1. glassy GeSe2, one H2 molecule, at one cell's bottleneck, in a ring of 11 Ge and 11 Se atoms, centred 2.54 Å from the nearest atom of the undisturbed glass, closest contact H to Se 2.60 Å, at the transition state: r2SCAN+rVV10 (remark: a learned potential made the glass) overall charge on the molecule by Bader partitioning -0.03 e, separation of the bonded atoms in the molecule 0.747 Å, greatest distance moved by any atom of the glass 0.29 Å, E_strain (glass) 0.07 eV
2. clean Al(111) surface, O atom (bonded to N, and to Al of the surface) of intact adsorbed NO, θ = 0.91 nm⁻²: PBEsol ΔSCF on r2SCAN+rVV10 geometries (remark: not checked against measurements; at best metastable, as a reacted form is lower) shift in O 1s core ionisation energy (binding energy plus adsorbate-free surface work function) relative to oxygen attached to 2 H in H2O gas -5.24 eV